Computed values

LDA gives Fe7Ni (C2/m) (+1% biaxial strain in the (001) plane) a density of electronic states g(E) within roughly 0.2 eV on either side of the Fermi level of 1.197 states/eV per atom, a near-EF spin polarization of 9.21 %, a maximum spin magnetic moment on a single atom of 2.014 Bohr magnetons, an energy relative to the unstrained structure of 2.854 meV/atom and an average in-plane stress (tensile positive) of 4.563 GPa.
SevenNet-0 (machine-learned potential) predicts that cubic perovskite SrFeO3 (Pm-3m) has an arithmetic mean of the Voigt and Reuss shear moduli of 45.25 GPa, an E_VRH of 120.2 GPa, an elastic stiffness constant C11 of 156.8 GPa, an elastic stiffness constant C12 of 96.09 GPa, an elastic stiffness constant C44 of 59.09 GPa and a νH of 0.328.
PBE+D3 predicts that Ga₂AlAs₃ (P3m1) has a calculated min. direct gap of 0.654 eV.
r2SCAN gives InGa₂AlAs₄ (Cm) an atomic volume of 24 Å³/atom.